clean (111) facet of Cu2O, ordered monolayer of the carboxylic acid C7H6O2 (R-COOH → RCOO* + H*, R = phenyl, H* on a surface anion), 3.23 molecules per nm², 1 per cell by rev-vdW-DF2 (remark: a non-stoichiometric surface may be more stable; protons moved, so the layer isn't quite the equation's product; includes a rearrangement of the surface) → mean number of bonds to the surface 1 per molecule, bond length from the molecule's O to the surface's Cu 1.86 Å
bare W(110) substrate, ordered monolayer of the thiol C2H6S (R-SH → RS* + ½ H2, R = ethyl), 4.04 molecules per nm², 2 per cell by rev-vdW-DF2 → mean number of bonds to the surface 3 per molecule, mean bond length from the molecule's S to the surface's W 2.47 Å
bare Co(0001) substrate, ordered monolayer of the phosphonic acid C6H7O3P (R-PO(OH)2 → RPO3* + H2, R = phenyl), 3.17 molecules per nm², 1 per cell by rev-vdW-DF2 → mean number of bonds to the surface 5 per molecule, mean bond length from the molecule's O to the surface's Co 2.11 Å
bare Ag(111) substrate, ordered monolayer of the thiol C2H6S (R-SH → RS* + ½ H2, R = ethyl), 4.63 molecules per nm², 1 per cell by rev-vdW-DF2 (remark: without the metal adatoms that real thiolates bind) → mean number of bonds to the surface 3 per molecule, mean bond length from the molecule's S to the surface's Ag 2.68 Å
bare Mo(110) substrate, ordered monolayer of the thiol C12H10S (R-SH → RS* + ½ H2, R = biphenyl-4-yl), 4.09 molecules per nm², 2 per cell by rev-vdW-DF2 → mean number of bonds to the surface 3.5 per molecule, mean bond length from the molecule's S to the surface's Mo 2.54 Å
bare Ta(110) substrate, ordered monolayer of the thiol C6H6S (R-SH → RS* + ½ H2, R = phenyl), 3.72 molecules per nm², 2 per cell by rev-vdW-DF2 (remark: a packing with broken molecules is lower, so the layer may not last) → mean number of bonds to the surface 6.5 per molecule, mean bond length from the molecule's C to the surface's Ta 2.45 Å, mean bond length from the molecule's S to the surface's Ta 2.65 Å
H-capped Si(111) (every first-layer Si bearing a single H), ordered monolayer of the alkene C14H12 (Si-H* + R-CH=CH2 → Si-CH2CH2R*, R = biphenyl-4-yl), 3.13 molecules per nm², 2 per cell by rev-vdW-DF2 → mean number of bonds to the surface 1 per molecule, mean bond length from the molecule's C to the surface's Si 1.91 Å
bare α-Al2O3(0001), ordered monolayer of the carboxylic acid C3H6O2 (R-COOH → RCOO* + H*, R = ethyl, H* on a surface anion), 3.41 molecules per nm², 2 per cell by rev-vdW-DF2 (remark: a surface atom has sunk, which raises the work function, and another form may be as low) → mean number of bonds to the surface 1 per molecule, mean bond length from the molecule's O to the surface's Al 1.79 Å
bare Cu(111), ordered monolayer of C6H6O (R-OH → RO* + ½ H2, R = phenyl), 5.21 molecules per nm², 2 per cell by rev-vdW-DF2 → mean number of bonds to the surface 3 per molecule, mean bond length from the molecule's O to the surface's Cu 2.07 Å
bare Ru(0001) substrate, ordered monolayer of the thiol C12H10S (R-SH → RS* + ½ H2, R = biphenyl-4-yl), 3.97 molecules per nm², 2 per cell by rev-vdW-DF2 → mean number of bonds to the surface 3 per molecule, mean bond length from the molecule's S to the surface's Ru 2.33 Å
ZrO2(-111) (monoclinic, clean surface), ordered monolayer of the phosphonic acid C2H7O3P (R-PO(OH)2 → RPO3H* + H*, R = ethyl, H* on a surface anion), 4.51 molecules per nm², 2 per cell by rev-vdW-DF2 (remark: a proton has passed between the heads, so the equation gives their average form) → mean number of bonds to the surface 1.5 per molecule, mean bond length from the molecule's O to the surface's Zr 2.18 Å
WO3(001) (monoclinic, clean surface), ordered monolayer of the carboxylic acid C7H6O2 (R-COOH → RCOO* + H*, R = phenyl, H* on a surface anion), 1.84 molecules per nm², 1 per cell by rev-vdW-DF2 (remark: protons moved, so the layer isn't quite the equation's product) → mean number of bonds to the surface 1 per molecule, bond length from the molecule's O to the surface's W 2.21 Å